LaAuIn in P-62m, r2SCAN structure | DFT (PBEsol) | Fermi velocity averaged over the Fermi surface 4.00 ×10⁵ m/s
Mo3Al2C in P4132, r2SCAN structure | DFT (PBEsol) | Fermi velocity averaged over the Fermi surface 2.08 ×10⁵ m/s
GaNb4S8 in F-43m, r2SCAN structure | r2SCAN + SOC | Fermi velocity averaged over the Fermi surface 1.67 ×10⁵ m/s
Ag$_3$BO$_3$ (silver(I) orthoborate) in R32, No. 155, r2SCAN-relaxed structure | hybrid DFT (HSE06) (remark: its Fermi surface is small, so slight doping could change this greatly; the lattice has imaginary phonons at 295 K in one or more functionals) | Fermi velocity averaged over the Fermi surface 3.57 ×10⁵ m/s
SnCuZr in Pnma, No. 62, r²SCAN geometry, b < a < c setting | LAK | Fermi velocity averaged over the Fermi surface 4.68 ×10⁵ m/s
HgZr$_3$ in Pm$\bar{3}$n, No. 223, r2SCAN-relaxed structure | hybrid DFT (HSE06) | Fermi velocity averaged over the Fermi surface 4.42 ×10⁵ m/s
Al$_3$Ru$_2$ in I4/mmm, No. 139, r2SCAN-relaxed structure | hybrid DFT (HSE06) | Fermi velocity averaged over the Fermi surface 7.85 ×10⁵ m/s
GaCuHf in P6$_3$/mmc, No. 194, r2SCAN-relaxed structure | LAK (remark: the lattice has imaginary phonons at 295 K in one or more functionals) | Fermi velocity averaged over the Fermi surface 5.53 ×10⁵ m/s
A15 Nb$_3$Si, r2SCAN-relaxed structure | r2SCAN + SOC (remark: the lattice has imaginary phonons at 295 K in one or more functionals) | Fermi velocity averaged over the Fermi surface 3.00 ×10⁵ m/s
PbBa in Cmcm, No. 63, relaxed using the r2SCAN functional, c the shortest axis and b the longest | DFT (PBEsol) | Fermi velocity averaged over the Fermi surface 5.26 ×10⁵ m/s
A15 OsNb$_3$ in Pm$\bar{3}$n, No. 223, r2SCAN-relaxed structure | DFT (PBEsol) | Fermi velocity averaged over the Fermi surface 4.68 ×10⁵ m/s
Zr5Al3C in P63/mcm, r2SCAN structure | DFT (r2SCAN) | Fermi velocity averaged over the Fermi surface 3.93 ×10⁵ m/s
HgY in Pm$\bar{3}$m, No. 221, r2SCAN-relaxed structure | hybrid DFT (HSE06) | Fermi velocity averaged over the Fermi surface 7.31 ×10⁵ m/s
Ta3Be2 in P4/mbm, r2SCAN structure | r2SCAN + SOC | Fermi velocity averaged over the Fermi surface 4.13 ×10⁵ m/s
InPd$_2$Ca$_2$ in C2/c, No. 15, relaxed using the r2SCAN functional, b the shortest axis and a the longest | DFT (r2SCAN) | Fermi velocity averaged over the Fermi surface 5.80 ×10⁵ m/s
Heusler InPd$_2$Lu in Fm$\bar{3}$m, No. 225, r2SCAN-relaxed structure | LAK | Fermi velocity averaged over the Fermi surface 8.09 ×10⁵ m/s
Sn$_2$Mo in P6$_2$22, No. 180, r2SCAN-relaxed structure | hybrid DFT (HSE06) | Fermi velocity averaged over the Fermi surface 4.68 ×10⁵ m/s
L21 GaNbNi$_2$, r2SCAN-relaxed structure | DFT (PBEsol) (remark: the lattice has imaginary phonons at 295 K in one or more functionals) | Fermi velocity averaged over the Fermi surface 3.70 ×10⁵ m/s
Pt5HgP in P4/mmm, r2SCAN structure | DFT (r2SCAN) | Fermi velocity averaged over the Fermi surface 6.15 ×10⁵ m/s
B2 AuZn in Pm-3m, r2SCAN structure | r2SCAN + SOC (remark: the lattice has imaginary phonons at 295 K in one or more functionals) | Fermi velocity averaged over the Fermi surface 15.3 ×10⁵ m/s
tetragonal AlPt$_3$ in P4/mbm, No. 127, r2SCAN-relaxed structure | LAK | Fermi velocity averaged over the Fermi surface 4.31 ×10⁵ m/s
LaNiBN in P4/nmm, r2SCAN structure | r2SCAN + SOC | Fermi velocity averaged over the Fermi surface 5.28 ×10⁵ m/s
Ir (iridium), r2SCAN-relaxed structure | DFT (r2SCAN) | Fermi velocity averaged over the Fermi surface 8.86 ×10⁵ m/s
LaAuSb in P63/mmc, r2SCAN structure | r2SCAN + SOC (remark: without dispersion, so weakly bound layers or chains may lie too far apart; its Fermi surface is small, so slight doping could change this greatly) | Fermi velocity averaged over the Fermi surface 4.13 ×10⁵ m/s